First-principles data

Compound  Space group  Theory  Remark  Total (electronic + ionic) dielectric constant  experiment
rhombohedral arsenous iodide (AsI<sub>3</sub>)  R-3, No. 148  PBE+D3(BJ)  -  19  static permittivity = 5.4 (D0_5, trigonal, at 375 MHz)
Ga6P5N  P31m  PBE  doubtful  13  -
cubic Cs<sub>2</sub>CaHgF<sub>6</sub>  Fm-3m, No. 225  PBE  -  11  -
tetragonal Na<sub>2</sub>BrCl  P4/mmm, No. 123  PBEsol  -  7  -
tetragonal perovskite lead(II) titanate  -  PBE  -  33  static permittivity = 200 (ceramic, approximate)
tetragonal LaNO<sub>4</sub>  I4<sub>1</sub>/amd, No. 141  PBE  -  21  -
TiSiO4  F-43m  PBEsol  -  5  Ti0.5Si0.5O2 (alloy): static permittivity = 23 (sol-gel film calcined at 600 C, 0.5 kHz to 13 MHz, approximate)
La2AlGaO6  R-3  PBE  -  34  -
rhombohedral lutetium orthoaluminate (LuAlO<sub>3</sub>)  R3c, No. 161  PBE  -  18  LuAlO3 (orthorhombic, Pnma): static permittivity = 12 (film, accumulation capacitance)
cubic sodium wolframate  -  PBEsol  -  6  static permittivity = 5.8 (ceramic, microwave frequency, cold sintered, >92% dense)
sulvanite-type copper niobium selenide  -  r²SCAN+D3(BJ)-ATM  -  7  -
orthorhombic ScAlN<sub>2</sub>  Pmmn, No. 59  LDA  doubtful  41  -
orthorhombic Al<sub>3</sub>SbAs<sub>2</sub>  Cmc2<sub>1</sub>, No. 36  PBEsol  -  12  -
monoclinic ScGa<sub>3</sub>Al<sub>2</sub>N<sub>6</sub>  Cm, No. 8  PBEsol  -  11  -
orthorhombic Zr<sub>2</sub>SnGeO<sub>8</sub>  Immm, No. 71  LDA  -  20  -
hexagonal disodium peroxide (NaO)  P-62m, No. 189  PBEsol  -  6  -
NaBiSn2O6  R3  PBEsol  -  19  -
orthorhombic Ge<sub>2</sub>ZrTiO<sub>8</sub>  C222, No. 21  PBEsol  -  14  -
monoclinic Ga<sub>4</sub>Al<sub>2</sub>PN<sub>5</sub>  C2, No. 5  PBEsol  doubtful  11  -
CaRh2O4  Fd-3m  PBE  -  11  -
ilmenite-type lithium metatantalate  R-3, No. 148  PBEsol  -  20  LiTaO3 (R3c): static permittivity = 46 (real part, pyroelectric detector material)
tetragonal Cd<sub>2</sub>SeS  P-4m2, No. 115  PBEsol  doubtful  11  -
HT-clinoenstatite magnesium metasilicate  -  PBEsol  -  7  MgSiO3 (phase not stated): static permittivity = 6 (ceramic, at 1 MHz)
rhombohedral Cs<sub>2</sub>CdSeSO<sub>6</sub>  R3m, No. 160  PBEsol  -  8  -